Crystal; Space group; Case; Functional; Remark; Result
amorphous multicomponent oxide with In, Ga and Zn cations in a mole ratio of 3:1:2; -; "In atom (bonded to 6 O; 2.66 Å from the defect) at an O vacancy (charge 0; the missing O was bonded to 3 In and 1 Zn; nearest metals Zn at 1.5 Å, In at 2.0 Å, In at 2.4 Å, In at 2.7 Å and In at 3.4 Å)"; HSE06 on r²SCAN geometries; "such values missed their lab check, which had only other elements; a learned potential made the glass; includes a lasting rearrangement of the glass"; ¹¹⁵In nuclear quadrupole coupling constant (C_Q) 111 MHz
Si adatom on the MnP-type IrSi(011) surface with Si termination; -; bulk-truncated surface, most stable termination; RPBE + transition-state theory with r²SCAN vibrations; "the same calculation in r2SCAN missed its lab check on pure metals' adatoms; the perfect crystal would probably distort at 0 K; the crystal distorts easily, so it may depend on the cell; may not be converged with the cell's size"; "log10 of the surface diffusion coefficient for mass transport times layer thickness, δD_s in cm³/s, at 100 °C across [100] for the stoichiometric crystal -27.0; log10 of the surface diffusion coefficient for mass transport times layer thickness, δD_s in cm³/s, at 300 °C across [100] for the stoichiometric crystal -21.1; log10 of the surface diffusion coefficient for mass transport times layer thickness, δD_s in cm³/s, at 400 °C across [100] for the stoichiometric crystal -19.5"
Br⁻ + SbH⁺ ion-pair channel of gas-phase SbHBr under electron impact; -; -; r²SCAN-D4//ωB97X-D3(BJ); not checked against measurements; thermochemical threshold at 0 K 8.22 eV
Σ5 (430)/(100)[001] asymmetric tilt grain boundary in rock-salt TiN; -; -; RPBE; not checked against measurements; grain boundary energy 1.668 J m⁻²
clean (110) facet of W; -; "MoCl5 adsorbed on a full inhibitor layer of butyltrihydroxysilane (bound by Si(nBu)(OH)3 → SiC4H11O3* + ½ H2; 5.4 per nm²), surface cell area 1.48 nm²"; transition-state theory on rev-vdW-DF2//r²SCAN+rVV10; "not checked against measurements; each molecule is taken to wait as the bound ion; the adsorbed precursor is ionized, so this holds only at about one per cell; with estimated vibrations"; "Arrhenius activation energy for molecular desorption (400 °C) 1.44 eV; log10(k_des/s⁻¹) for molecular desorption at 250 °C 3.0; log10(k_des/s⁻¹) for molecular desorption at 400 °C 6.1; log10(k_des/s⁻¹) for molecular desorption at 550 °C 8.0"
amorphous multicomponent oxide with In, Ga and Zn cations in a mole ratio of 5:1:6; -; "O atom (bonded to 2 In, 1 Ga and 1 Zn; to 1 In, 1 Ga and 2 Zn without the defect; 4.00 Å from the defect) at interstitial H (charge -1; as a hydroxyl; nearest metals Zn at 2.4 Å, Zn at 2.5 Å, Zn at 2.5 Å, Ga at 2.7 Å and In at 2.8 Å)"; r2SCAN; "such values missed their lab check; a learned potential made the glass; it may ionize in a larger cell; metals trap two of the electrons, and in HSE06 such forms are almost never as stable as charge +1; includes a lasting rearrangement of the glass; the sign means little, as η is near 1"; "¹⁷O QCC (C_Q) 3.40 MHz; electric-field-gradient (EFG) asymmetry η 0.93"
phi-AgIn2; I4/mcm; -; PBEsol; not checked against measurements; "specific Sharvin conductance, (001) plane 0.822 ×10¹⁵ S/m²; specific Sharvin conductance, (100) plane 0.821 ×10¹⁵ S/m²; specific Sharvin conductance, (110) plane 0.757 ×10¹⁵ S/m²; specific Sharvin conductance, (101) plane 0.790 ×10¹⁵ S/m²; specific Sharvin conductance, (111) plane 0.807 ×10¹⁵ S/m²; orientation-averaged ballistic conductance per unit area 0.802 ×10¹⁵ S/m²"
gaseous dmbd; -; name: 2,3-dimethyl-1,3-butadiene; r²SCAN-D4//ωB97X-D3(BJ); -; adiabatic ionization energy 8.16 eV
the aqueous oxidation of the Si-Ge bond of Si(GeH3)2(OH)-GeH3 (a cluster model of SiGe) by H2O2; -; 3 further explicit waters, etchant at 1 mol/L, multistep oxidation; ωB97M-V/C-PCM//B3LYP-D4; this method missed its lab check; "ΔG(separated reactants → reactant complex) at 25 °C 29.1 kJ mol⁻¹; free energy of intermediate 1 (adduct) at 25 °C with respect to the separated reactants 83.4 kJ mol⁻¹; G_rel of the 2nd TS (H transfer, 25 °C, reference: reactants at infinite separation) 89.5 kJ mol⁻¹; Gibbs free energy of the second intermediate (adduct) relative to the separated reactants at 25 °C 71.2 kJ mol⁻¹; Gibbs energy of the third transition state relative to the separated reactants (Ge-O forms, Si-Ge breaks, O-O breaks and 3 H transfers, 25 °C) 89.3 kJ/mol; ΔG of the product complex vs. separated reactants (25 °C) -423.0 kJ mol⁻¹"
CH2NH on tetragonal MoSi2(112) with Si termination; -; -; r²SCAN+rVV10//rev-vdW-DF2; the same calculation in rev-vdW-DF2 missed its lab check; "Ead (negative = bound) -1.97 eV; formation energy taking CH4(g), NH3(g) and H2(g) as reference states 0.71 eV"
sp²-bonded amorphous BN; -; one HF molecule, lowest-energy solute site in one amorphous cell, centred 2.67 Å from the nearest atom of the solute-free host, minimum solute–host separation r(H–N) = 1.68 Å; rev-vdW-DF2 on r²SCAN+rVV10 geometries; "not checked against measurements; the glass is a bond-switching model; for the intact gas, which may also react with the glass"; dissolution energy (referenced to the free gas, negative if favorable) -0.52 eV
S at the Σ3 (111)[1-10] symmetric tilt grain boundary in fcc Ir; -; one solute atom per 0.77 nm²; r2SCAN; not checked against measurements; solute segregation energy at the fracture surface, lowest-energy site of both surfaces, relative to a substitutional site in bulk Ir (negative means attraction to the surface) -5.01 eV
an isolated pair of neutral Ne and Ni atoms; -; lowest electronic state found, relative to the separate atoms; scalar-relativistic ωB97M-V; not checked against measurements; "interaction energy at a separation of 0.45 Å 745.7 eV; interaction energy at a separation of 0.5 Å 536.8 eV; interaction energy at a separation of 0.6 Å 298.1 eV; interaction energy at a separation of 0.7 Å 177.9 eV; interaction energy at a separation of 0.8 Å 109.9 eV; interaction energy at a separation of 0.9 Å 67.66 eV"
densified vitreous SiO2; -; one HCl molecule, transition-state structure in the ring of 11 Si and 11 O forming one cell's limiting constriction, whose centre lies 1.39 Å from the nearest atom of the undistorted network, shortest contact 2.03 Å from guest H to host O; r²SCAN+rVV10; "the glass is a bond-switching model; for the intact gas, which may also react with the glass"; "highest harmonic frequency from the guest-only partial Hessian 2770 cm⁻¹; 2nd highest harmonic vibrational wavenumber of the guest in the rigid glass 810 cm⁻¹; harmonic wavenumber ν̃ of the 3rd highest guest mode in a rigid glass matrix 310 cm⁻¹; 4th highest harmonic frequency of the guest (host atoms fixed) 220 cm⁻¹; 5th highest harmonic frequency of the guest (host atoms fixed) 160 cm⁻¹"
one Ar atom on free-standing monolayer h-BN with a ten-atom hole (two fused rings) whose 8 rim atoms each carry one H; -; the relaxed defect's two sides differ, and one is called the upper; HSE06-D3(BJ) on r²SCAN+rVV10 geometries; r2SCAN+rVV10 missed its lab check on the few such cases measured; adsorption energy (in its physisorption well on the upper side, negative if bound) -0.098 eV
wurtzite AlN alloyed with Mg and Ti at 8.33% and 8.33% of the cation sites, respectively; -; unstressed, disorder represented by a single Al40Mg4Ti4N48 quasirandom cell; r2SCAN; the same calculation in r2SCAN+rVV10 missed its lab check; piezoelectric coupling coefficient kt^2 9.4 %
Sn-doped SrTiO3 perovskite (6 Sn replacing Ti per 8 f.u.); -; one SQS realization, zero-stress geometry, s.g. P21, a ≤ b ≤ c in pseudocubic notation; PBEsol; "not checked against measurements; omits the quantum motion that keeps real SrTiO3 non-polar; includes local shifts around the defects"; "polar displacement parallel to a averaged over titanium sites 0.000 Å; mean polar off-centring of titanium along the b axis 0.000 Å; avg. Ti polar shift ∥ c 0.117 Å; P_ion (formal charges) 5.0 μC/cm²"
EtSH adsorbed on chlorinated monoclinic HfO2(-111), with 2.3 terminal Cl and 6.9 bridging Cl per nm²; -; associative (non-dissociative) adsorption at 0.76 nm⁻²; rev-vdW-DF2//r²SCAN+rVV10; not checked against measurements; energy of adsorption, negative when adsorption is favorable -0.38 eV
N2 on the bare Cu2O(111) surface; -; associative (non-dissociative) adsorption at 0.81 nm⁻²; ωB97M-V//r²SCAN+rVV10; "distant slab atoms move, so it may depend on the cell's size; the surface is metastable, as it has a lower form"; energy of adsorption, negative when adsorption is favorable -0.59 eV
a Si dangling bond (backed by two N and one O) near the interface of Si2N2O on Si(001); -; 3.5 Å into the amorphous Si2N2O from interface 1, total charge 0, reaction: Si• + HF → Si-F + H; RPBE; "one path at one site in one model; the released atom ends up bonded, not free; an end point may not be fully relaxed; not checked against measurements"; "EIS − E(DB⁰) − E(HF, gas) 0.48 eV; ETS relative to neutral DB + HF(g) 1.36 eV; energy of the reaction-path end point relative to the neutral dangling bond and HF at infinite separation -0.07 eV; energy of the separated products relative to the separated reactants -0.22 eV"
NH2/NH-terminated amorphous Si3N4 (4.3 NH2/nm², 4.3 NH/nm²); -; "tetrakis(dimethylamido)hafnium adsorbed on a full inhibitor layer of butanoic acid (bound by nPrCOOH + NH2* → C4H7O2* + NH3; 4.3 per nm²), less one molecule per cell,, 1.16 nm² supercell, gas pressure 10 Pa"; transition-state theory on rev-vdW-DF2//r²SCAN+rVV10; "not checked against measurements; one patch of a glass that a learned potential made; the slab has a lower form; with estimated vibrations"; log₁₀ of the equilibrium fractional surface coverage of the undissociated molecule at 250 °C, reactions excluded -9.7
gaseous W(CO)(NH3); -; name: ammine(carbonyl)tungsten; ωB97M-V without VV10//ωB97X-D3(BJ); not checked against measurements; average static electronic dipole polarizability 17.2 Å^3
N2O adsorption on OH- and H-covered Si(100)-2×1, one OH and one H per dimer, all OH on the same side of the row; -; associative (non-dissociative) adsorption at 0.85 nm⁻²; r²SCAN+rVV10; at best metastable, as a reacted form is lower in r2SCAN+rVV10; "O-H(surf)···N hydrogen bond length (shortest, H···N) 2.04 Å; largest Δd(N-O) on adsorption -0.006 Å; largest N-N bond length change upon adsorption -0.001 Å"
Nb- and N-doped o-ZrO2 (Pca2₁), Nb on 3.12% of cation sites and N on 1.56% of anion sites; -; stress-free, one SQS (Zr31NbO63N), homogeneous switching, polar layers become spacers and spacers become polar; r2SCAN; not checked against measurements; "energy of the switched state relative to the initial state, with the dopant sites unchanged 1.8 meV per formula unit; Ps along c (ΔP/2) 51.9 μC/cm²"